Within r²SCAN ΔSCF, an O atom (neighbours Ga at 1.83 Å (which has 4 O), Ga at 1.93 Å (5 O), Ga at 1.94 Å (5 O)) in amorphous Ga-Zn-O with Ga:Zn = 5:1 (defect-free, quenched sample 8) (remark: not checked against measurements; a learned potential made the glass) is found to have a core-level O 1s binding-energy shift (relative to its element's mean in the defect-free film) of -0.31 eV.

Within r²SCAN+rVV10, the reaction O-ZnEt* + H2O → O-Zn(OH)* + C2H6 (co-reactant's ligand exchange; following O-H* + ZnEt2 → O-ZnEt* + C2H6; the grafted Zn is bonded to one O and one OH of the surface) on rutile SnO2(110), hydroxylated with 4.7 terminal OH/nm² and 4.7 bridging OH/nm² (1.29 nm² cell) (remark: this method missed its lab check on barriers; a lower path may exist; other bonds change too; sensitive to the slab's thickness) is found to have a reverse barrier (from the adsorbed products) of 1.58 eV.

Within DFT (r2SCAN), an In atom (neighbours O at 2.07, 2.11, 2.12, 2.16 and 2.18 Å; nearest metal Zn at 3.00 Å; 5.28 Å from the defect) at an O vacancy holding one H (charge 0; as H on metal; the missing O was bonded to 2 Ga and 1 Zn; nearest metals Ga at 1.7 Å, Zn at 1.9 Å, Ga at 2.3 Å, Zn at 3.0 Å and In at 3.4 Å) in amorphous In-Ga-Zn oxide (In:Ga:Zn = 2:1:2) (remark: a learned potential made the glass; it may ionize in a larger cell; this form is never the stable one in HSE06) is found to have a net s spin on the atom (in its PAW sphere) of 0.007 electrons, a net p spin on the atom (in its PAW sphere) of 0.003 electrons and a net d spin on the atom (in its PAW sphere) of 0.001 electrons.

PtAl2 (space group Fm-3m) (fluorite-type structure, under a constant hydrostatic pressure of 4 GPa, in tension along [111], other stresses relaxed, stress and strain counted from the hydrostatic state) was studied in DFT (r2SCAN) (remark: past the first instability in r2SCAN), where its strain enthalpy (at 30% tensile strain) equals 366.4 meV/atom, its strain enthalpy (at 32.5% tensile strain) equals 413.1 meV/atom, its strain enthalpy (at 33.8% tensile strain) equals 437.7 meV/atom, its strain enthalpy (at 35% tensile strain) equals 460.0 meV/atom, its strain enthalpy (at 36.2% tensile strain) equals 483.0 meV/atom and its strain enthalpy (at 37.5% tensile strain) equals 504.7 meV/atom.

A Zn atom (bonded to 4 O; 2.78 Å from the defect) at interstitial H (charge -1; as H on metal; nearest metals Zn at 1.6 Å, Zn at 2.2 Å, Zn at 2.4 Å, Zn at 2.8 Å and Ga at 2.8 Å) in amorphous Ga-Zn oxide (Ga:Zn = 1:1) was studied in HSE06 on r²SCAN geometries (remark: such values missed their lab check; a learned potential made the glass; usually not the lowest form at this charge; includes a lasting rearrangement of the glass), where its quadrupole coupling C_Q of ⁶⁷Zn equals -17.8 MHz.

A Cl atom (bonded to Ti of the surface) of reacted SiH2Cl2 (split into ClH2Si (on O and Ti) and Cl (on Ti)) on clean anatase TiO2(101) surface (coverage 0.86 per nm²) was studied in r²SCAN ΔSCF on r²SCAN+rVV10 geometries (remark: its lab check passed, but had no case like this; other products may be lower), where its core-level Cl 2p3/2 binding energy (from the vacuum level of the adsorbate-free surface, calibrated to one measured line) equals 203.29 eV.

interstitial chlorine in amorphous indium zinc oxide (In:Zn = 2:1) (mean over sites) was studied in DD-PBE0 + transition-state theory with r²SCAN prefactors (remark: a learned potential made the glass; not checked against measurements; a lower hop is often missed; one hop doesn't show how mobile it is), where its log10 of the lowest-barrier hop's rate per second (charge -1, Cl moves to another place, at 100 °C) equals -5.9, its log10 of the lowest-barrier hop's rate per second (charge -1, Cl moves to another place, at 250 °C) equals -0.6 and its log10 of the lowest-barrier hop's rate per second (charge -1, Cl moves to another place, at 400 °C) equals 2.4.

Within r²SCAN + transition-state theory with a kT/h prefactor, a pristine Si-O bond near the interface of a monoclinic HfO2(001) layer on amorphous SiO2 (0.6 Å into the amorphous SiO2 from interface 1, total charge 0, reaction: Si-O + HCl → Si-Cl + H-O) (remark: one path at one site in one model; the bonds that change differ from those named; an end point may not be fully relaxed; not checked against measurements) is found to have a log10 of the zero-point-corrected forward rate per second (at 125 °C) of -12.0, a log10 of the zero-point-corrected forward rate per second (at 400 °C) of -1.6, a log10 of the zero-point-corrected reverse rate per second (at 125 °C) of 6.1 and a log10 of the zero-point-corrected reverse rate per second (at 400 °C) of 9.1.

Within LAK on r²SCAN geometries, an O atom (neighbours Zn at 1.97 Å (which has 5 O), Zn at 1.99 Å (5 O), Zn at 2.01 Å (5 O), In at 2.17 Å (5 O); 2.9 Å from the defect) at an O vacancy holding one H (charge 0; as H on metal; the missing O was bonded to 1 In, 1 Ga and 2 Zn; nearest metals Ga at 1.6 Å, In at 2.0 Å, Zn at 2.6 Å, Zn at 2.7 Å and Zn at 2.7 Å) in amorphous 5:1:6 indium-gallium-zinc oxide (remark: not checked against measurements; a learned potential made the glass; it may ionize in a larger cell; this form is never the stable one in HSE06) is found to have an isotropic ¹⁷O hyperfine coupling of -46.0 MHz, a principal ¹⁷O hyperfine value (smallest in size) of -35.4 MHz, a principal ¹⁷O hyperfine value (middle in size) of -35.6 MHz and a principal ¹⁷O hyperfine value (largest in size) of -67.0 MHz.

Within r²SCAN on HSE06 geometries, La on Zr's site next to Si on Hf's site in HfZrO4 (space group Pc) (polar orthorhombic phase, Hf and Zr in alternate (001) planes, charge 0, spin 1/2, about C1 symmetry, nucleus: La with 8 O at 2.31 to 2.72 Å, part of the defect, 4.41 Å from the atom with the most spin) (remark: a lower, rearranged state exists) is found to have a net spin on the atom (in its Voronoi cell) of 0.000 electrons.

Within r²SCAN on r²SCAN+rVV10 geometries, a surface O atom (bonded to H and Zr; accepting an H bond from O; 0.4 Å above the adsorbate-free surface's top heavy atom) beside intact adsorbed EtCOOH on hydroxylated monoclinic ZrO2(-111), with 4.5 bridging OH per nm² (coverage 0.75 per nm²) (remark: at best metastable, as a reacted form is lower; a bond of the surface opens) is found to have a Bader charge of O (ground state) of -1.29 e and a Bader charge of O (with the core hole, counting its charge) of -0.80 e.

An O atom (bonded to 1 In, 1 Ga and 2 Zn; 3.88 Å from the defect) at interstitial H (charge +1; as a hydroxyl; nearest metals Ga at 2.4 Å, Zn at 2.5 Å, In at 2.6 Å, In at 2.8 Å and Zn at 3.4 Å) in amorphous 1:4:1 indium-gallium-zinc oxide was studied in LAK on r²SCAN geometries (remark: such values missed their lab check; a learned potential made the glass), where its quadrupole coupling C_Q of ¹⁷O equals 4.08 MHz.

Within HSE06 at r²SCAN's lattice, P_{In}-P_{In} in zinc blende indium phosphide (space group F-43m) (charge -2, C1 symmetry, local vibrational mode: the 3rd highest of 10 found about its light atoms, mainly a stretch of P-P) (remark: further local modes may be missing) is found to have a harmonic wavenumber (64-site cell, one k-point) of 435 cm-1.

Within HSE06 on r²SCAN geometries, InGaZnO4 (space group R3m) doped with 3.1×10²¹ cm⁻³ W on 25% of the Ga sites (crystal with Ga and Zn in separate layers, periodic array of neutral dopants, at the undoped r2SCAN lattice, site symmetry m, no spin-orbit coupling) (remark: not checked against measurements; another form is close in energy, and other methods may prefer it; unreliable, as the coarse k-mesh may polarize the carriers falsely; dopant states pin the Fermi level, so the carrier count is an estimate) is found to have a spin splitting of the valence band edge (minority minus majority) of 0.074 eV and a spin splitting of the conduction band edge (minority minus majority) of 0.718 eV.

Within DFT-LDA, sphalerite-type GaN with P on 4.17% of the anion positions (stress-free, Ga48P2N46 cell) (remark: not checked against measurements) is found to have a lattice constant a of 4.495 Å.

Within DFT (r2SCAN), Cl_{C}-Sc_{Si} in 4H-silicon carbide (4H polytype, charge +2, on the C site with 4 Si at 1.89 Å and the Si site with 4 C at 1.88 to 1.89 Å, atom: Sc with 4 C at 2.06 to 2.33 Å, 1 Cl at 2.49 Å and 3 Si at 2.66 to 2.67 Å, part of the defect) is found to have a Bader charge of Sc (ground state) of 1.66 e.

solid Os3(CO)10ClH (molecular crystal, space group P-1, 2 formula units per primitive cell) was studied in rev-vdW-DF2, where its mean Os-C bond length equals 1.921 Å, its mean Os-Cl bond length equals 2.465 Å, its mean Os-Os bond length equals 2.876 Å, its mean bridged Os-Os distance equals 2.866 Å, its shortest intermolecular Cl-C contact equals 3.30 Å and its shortest intermolecular O-C contact equals 3.09 Å.

Within hybrid DFT (HSE06), N on O's site next to Zn on Al's site in α-Al2O3 (space group R-3c) (charge -1, spin 1/2, about C1 symmetry, nucleus: O with 3 Al at 1.81 to 1.91 Å and 1 Zn at 2.19 Å, 2.67 Å from the atom with the most spin) is found to have an isotropic ¹⁷O hyperfine coupling a of -10.4 MHz, an axial ¹⁷O hyperfine coupling b (A∥ = a + 2b) of -3.99 MHz, a quadrupole coupling eQVzz/h of ¹⁷O of 2.54 MHz, a field-gradient asymmetry η of 0.61, a net spin on the atom (in its Voronoi cell) of 0.021 electrons and a net s spin on the atom (in its PAW sphere) of 0.001 electrons.

the reaction SiHCl3* → SiHCl2* + Cl* on Si-terminated tetragonal WSi2(112) precovered with 9.6 CO per nm² (1.24 nm² cell) was studied in rev-vdW-DF2 (remark: this method missed its lab check on clean surfaces' barriers; the layer has a lower arrangement that the search missed; the surface itself rearranges; counts from the reactant's rearranged layer; the top may be too high, as its layer is in a higher form than the reactant's; the search may have missed a lower arrangement of the layer; may include a further rebuilding of the surface; the layer is metastable; it binds differently on the clean surface), where its energy of the transition state less that on the clean surface, both relative to the gas equals 0.65 eV.

Within r²SCAN ΔSCF, an O atom (bonded to 2 Hf at 2.05 to 2.17 Å and 2 W at 2.08 to 2.34 Å; 2.4 Å from the defect's centre; 1.8 Å into the monoclinic HfO2(010) from the electrode's outer plane) at interstitial H (1.3 Å outside the electrode's outer plane) in a stack of metal-insulator-metal stack (monoclinic HfO2(010), W(110) electrodes, O excess of 5.6 atoms/nm²) (remark: atoms' shifts narrowly missed their lab check; one small model of the interface; the shift's zero is unsure by a few tenths of an eV) is found to have a core-level O 1s binding-energy shift (relative to the mean line 3 to 5.5 Å from the metal in the monoclinic HfO2(010) without the defect) of 0.01 eV.

N on O's site next to Zn on In's site in bixbyite In2O3 (space group Ia-3) (charge +2, spin 1, on the In site with 6 O at a mean 2.19 Å, about C1 symmetry, nucleus: In with 5 O at 2.09 to 2.19 Å, 3.4 Å from the atom with the most spin) was studied in PBEsol on HSE06 geometries, where its quadrupole coupling eQVzz/h of ¹¹⁵In equals 291 MHz and its net spin on the atom (in its Voronoi cell) equals 0.010 electrons.

Within r²SCAN+rVV10 on r²SCAN geometries, interstitially incorporated Ni in amorphous ZrSiO4 (charge +3, Fermi level at mid-gap, mean over cells' lowest sites) (remark: not checked against measurements; a learned potential made the glass; charge or spin leaves the guest in some cells; an electronic state is unsure) is found to have a solution energy (against bulk Ni) of 2.42 eV and a solution energy (against a free Ni atom) of -2.43 eV.

Within DFT (r2SCAN), an O atom (bonded to 2 In and 1 Ga; 3.56 Å from the defect) at an O vacancy holding one H (charge +1; as H on metal; the missing O was bonded to 1 In and 2 Ga; nearest metals Ga at 1.6 Å, Ga at 2.0 Å, In at 2.5 Å, Ga at 3.3 Å and Ga at 3.6 Å) in amorphous In-Ga-O with In:Ga = 1:5 (remark: such values missed their lab check; a learned potential made the glass) is found to have a quadrupole coupling C_Q of ¹⁷O of 6.22 MHz and a field-gradient asymmetry η of 0.29.

Within PBEsol + Landauer transport, Mn at the Σ7 (321)[-111] symmetric tilt grain boundary in fcc Cu (substituting for Cu, 1.05 solute atoms per nm²) (remark: the same calculation in r2SCAN missed its lab check on pure metals' clean boundaries; the functionals differ widely on the added resistance; what a magnetic solute adds depends strongly on the functional; may not be converged) is found to have a specific resistance added to the clean boundary's of 0.022 fΩ m², a specific resistance of 0.177 fΩ m², a mean electron reflection probability of 16.9 % and a Landauer conductance per area of 0.9522 ×10¹⁵ S/m².